Calculated properties

According to PBE0-D3(BJ)//ωB97X-D3(BJ), Si(OCH3)4 + CH3 → Si(OCH2)(OCH3)3 + CH4 (abstraction, gas phase) (remark: the same calculation in ωB97M-V missed its lab check on activation energies) has an enthalpy of the doublet transition state relative to the separated reactants at 298 K of 27.8 kJ mol⁻¹.

At the HISS level, the (C_i–S_C) defect complex in 4H-SiC (P63mc, hexagonal) (C(h) site, total magnetization 0 μ_B (q = 0) and 1 μ_B (q = -1)) (remark: it has rearranged away from the named sites; from an extrapolated curve; such barriers missed their lab check, and real ones can be far lower) shows a Marcus barrier height for electron trapping at the defect with charge 0 of 0.05 eV.

At the DFT-r2SCAN level, polar orthorhombic (Pca21) HfO2 with Ca on 3.12% of the cation sites, compensating vacancies on 1.56% of the O sites and uncompensated vacancies on 3.12% of the O sites (stress-free, one quasi-random Hf31CaO61 cell, uniform polarization reversal with the polar and spacer layers swapping roles) (remark: not checked against measurements) shows a ΔE(reversed − initial), same dopant site occupancy of 32.9 meV per formula unit.

According to r²SCAN+rVV10, a C atom (bonded to 3 H and O) of intact adsorbed SiMe3(OMe) on F-terminated m-HfO2(-111) (18.3 F nm⁻²) (adsorbate coverage of 0.76 per nm²) (remark: the surface is metastable, as it has a lower form; a bond of the surface opens) has a shortest C–H bond length of 1.08 angstrom, a maximum bond distance r_max(C–H) of 1.09 angstrom, a d(C–O) of 1.47 angstrom and a vertical position with respect to the top non-H surface atom prior to adsorption of 1.5 angstrom.

According to RPBE, a single W adatom on Mo(110) with Cu in a quarter of its top layer (remark: the same calculation in r2SCAN+rVV10 missed its lab check on metal adatoms; the added element's arrangement is assumed) has an energy change on adsorbing an isolated atom on the surface (negative if bound) of -5.958 eV.

At the DFT-r2SCAN level, an O atom (bonded to 3 In and 1 Ga; 3.79 Å from the defect) (the higher in coupling of 2 such) at interstitial H (charge +1; as a hydroxyl; nearest metals In at 2.5 Å, In at 2.6 Å, In at 2.8 Å, Ga at 2.8 Å and In at 3.1 Å) in amorphous In-Ga oxide (In:Ga = 2:1) (remark: such values missed their lab check; a learned potential made the glass) shows an oxygen-17 quadrupolar coupling C_Q of 4.28 MHz and an asymmetry parameter η of the electric field gradient tensor of 0.19.

At the harmonic transition-state theory on optB88-vdW//rev-vdW-DF2 level, the reaction HfCpCl3* + SiCl3* → HfCpCl2* + SiCl4* on Si-terminated HfSi(210) (axes b < c < a) (remark: the same calculation in rev-vdW-DF2 missed its lab check on barriers) shows a log10 of the forward rate constant in site⁻¹ s⁻¹ at 200 °C and unit coverages of -6.7, a log10 of the forward rate constant in site⁻¹ s⁻¹ at 300 °C and unit coverages of -3.0 and a log10 of the forward rate constant in site⁻¹ s⁻¹ at 400 °C and unit coverages of -0.5.

At the RPBE on r²SCAN geometries level, one impact of a neutral 50 eV Ar atom on Si(111), with one H on each top Si atom, after 7.8 exchanges per nm² of H for F (incident along the normal, on a line that passes 1.72 Å from F 1.6 Å above the top and 1.72 Å from Si at the top, slab at 0 K, at the moment of the greatest force on the projectile) (remark: not checked against measurements; one trajectory, not a mean) shows a relative potential energy (reference: substrate at rest, projectile far from the surface) of 25.08 eV.

According to optB86b-vdW, an AP-stacked CdI2-type ZnCl2-on-HfS2 bilayer in the AbC BaC registry (site order bottom to top, uppercase = anion, coherently strained layers) (remark: not checked against measurements) has a relative stacking energy (AbC AcB set to zero) of 7.74 meV per unit cell, a vdW gap d_vdW (atomic plane to atomic plane) of 3.094 angstrom, a potential step (top vacuum minus bottom vacuum) of 49.4 mV, an ω_shear (rigid layers) of 14.0 cm-1 and a rigid-layer LBM frequency of 33.9 cm-1.

According to PBEsol ΔSCF on r²SCAN+rVV10 geometries, a surface Co atom (bonded to H and 9 Co, and to Si of the adsorbate; 0.1 Å above the adsorbate-free surface's top heavy atom; one of 4 alike) beside intact adsorbed Si2H6 on adsorbate-free Co(0001) (adsorbate coverage of 1.19 per nm²) (remark: its lab check passed, but had no case like this; partly dissociated, with a bond stretched by over 18%; its calibration, in a metal, may not carry over; at best metastable, as a reacted form is lower; about the mean of a spin-split line) has a binding energy of the Co 2p3/2 photoemission line (zero at the Fermi level, calibrated using one measured line) of 778.37 eV.

At the DD-PBE0 on HSE06 geometries level, vanadium incorporated on the zinc sublattice in B4 ZnO (charge +1, spin 1, about C3v symmetry, nucleus: O with 4 Zn at 1.97 to 2.01 Å, 3.15 Å from the atom with the most spin) shows an isotropic part of the ¹⁷O hyperfine tensor of 0.01 MHz, an anisotropic part b of the ¹⁷O hyperfine interaction (A∥ = a_iso + 2b) of -0.31 MHz, an eQV_zz/h at the ¹⁷O nucleus of 0.14 MHz and a spin-up minus spin-down electron count in the atom's Voronoi cell of 0.000 electrons.

At the rev-vdW-DF2 level, the band of the antisymmetric deformation of CH3 bonded to N (4 modes per cell) at the reacting site after the step N-Hf(NH2)(NMe2)2* + NH3 → N-Hf(NH2)2(NMe2)* + HNMe2 (earlier: Hf(NMe2)4 binds at N-H and loses NMe2 as HNMe2, then NH3 replaces the grafted group's NMe2 with NH2, releasing HNMe2) on β-Si3N4(0001) with surface densities of 6.0 nm⁻² for NH2 and 6.0 nm⁻² for NH (1.5 nm² per periodic cell) (remark: such values missed their lab check in r2SCAN+rVV10; the product may have lower forms) shows an intensity-weighted band center in the harmonic approximation of 1426 cm-1.

According to r²SCAN+rVV10, a free-standing (111) slab of polar orthorhombic (Pca21) Hf0.5Zr0.5O2 with 10 cation layers (polar axis along c, alternating Hf and Zr planes, clean surfaces) (remark: not checked against measurements) has an average cation Bader charge in cation layer 7 (counted from the positive polar surface) of 2.67 e, an average cation Bader charge in cation layer 8 (counted from the positive polar surface) of 2.67 e, an average cation Bader charge in cation layer 9 (counted from the positive polar surface) of 2.68 e and an average cation Bader charge in cation layer 10 (counted from the positive polar surface) of 2.64 e.

According to HSE06 on r²SCAN geometries, α-Ga2O3 (R-3c) with Mo on 3.12% of the Ga sites (1.3×10²¹ cm⁻³) (periodic array of neutral dopants, at the undoped r2SCAN lattice, no spin-orbit coupling) (remark: not checked against measurements; one dopant per cell can't show mixed charge states) has a free-carrier-to-dopant ratio n_free/N_dop (carriers in host bands) of 0.00.

At the DFT-HSE06 level, S on O's site next to interstitial F in α-quartz SiO2 (P3221) (charge 0, spin 1/2, about C1 symmetry, nucleus: S with 1 Si at 2.09 Å, part of the defect and with the most spin) (remark: the isotropic part lacks core polarization) shows a smallest-magnitude principal value of the ³³S hyperfine tensor of -67.2 MHz, a ³³S HFC tensor principal component (intermediate in magnitude) of -68.0 MHz and a ³³S principal hyperfine coupling constant of largest magnitude of 182 MHz.

At the DFT-HSE06 level, chlorine incorporated in place of oxygen in an amorphous oxide of In, Ga and Zn in the atomic ratio 3:2:1 (E_F = CBM, chemical-potential references ½Cl2, ½O2) (remark: a learned potential made the glass; not checked against measurements) shows a σ of the defect formation energy E^f over all sampled sites for q = +1 of 0.54 eV.